First-principles data

Calculations on a t-Hf0.5Zr0.5O2 (110) slab in vacuum (P42/nmc, 6 cation layers) (indexed with a = 3.6 Å, b = 3.6 Å, c = 5.2 Å, alternating Hf/Zr layers, coverage of 2 H2O per 26 Å² surface cell on each side) with r2SCAN+rVV10 (remark: not checked against measurements; it may have no barrier to the lower form; only metastable) yield an interlayer spacing between cation layers 1 and 2 (numbered from the surface, averaged over both faces) of 2.531 Å, an interlayer spacing between cation layers 2 and 3 (numbered from the surface, averaged over both faces) of 2.524 Å and an interlayer spacing between cation layers 3 and 4 (numbered from the surface, averaged over both faces) of 2.534 Å.
Calculations on a t-HfO2 (112) slab in vacuum (P42/nmc, 8 cation layers) (hkl for a 3.6 × 3.6 × 5.2 Å cell, ε_biax = +1.5%, bare) with r2SCAN+rVV10 (remark: not checked against measurements; it may have no barrier to the lower form; only metastable) yield a cation sublattice layer spacing L1–L2 (L1 at the face with the higher vacuum level E_vac) of 1.631 Å, a cation sublattice layer spacing L2–L3 (L1 at the face with the higher vacuum level E_vac) of 1.806 Å, a cation sublattice layer spacing L3–L4 (L1 at the face with the higher vacuum level E_vac) of 1.728 Å, a cation sublattice layer spacing L4–L5 (L1 at the face with the higher vacuum level E_vac) of 1.782 Å, a cation sublattice layer spacing L5–L6 (L1 at the face with the higher vacuum level E_vac) of 1.731 Å and a cation sublattice layer spacing L6–L7 (L1 at the face with the higher vacuum level E_vac) of 1.933 Å.
Calculations on a free-standing (001) slab of polar orthorhombic (Pca21) ZrO2 with 2 cation layers (after in-plane cell relaxation, using pre-relaxation areas, no surface passivation, c as polar axis, P+ and P− faces as cut) with r2SCAN+rVV10 (remark: not checked against measurements; the film left that phase as it relaxed, and what it became depends on the search) yield a cation layer 1–2 spacing (numbering from the +P face) of 2.414 Å.
With r2SCAN+rVV10, we obtain for a free-standing α-Al2O3(01-12) slab (corundum, R-3c) with 8 cation layers (hkl in the 4.8 × 4.8 × 13.0 Å cell setting, O → 2 F substitution at a coverage of 1 per 24 Å² on each surface) (remark: not checked against measurements) an interlayer spacing between cation layers 1 and 2 (numbered from the surface, averaged over both faces) of 1.468 Å, an interlayer spacing between cation layers 2 and 3 (numbered from the surface, averaged over both faces) of 2.067 Å, an interlayer spacing between cation layers 3 and 4 (numbered from the surface, averaged over both faces) of 1.415 Å and an interlayer spacing between cation layers 4 and 5 (numbered from the surface, averaged over both faces) of 2.056 Å.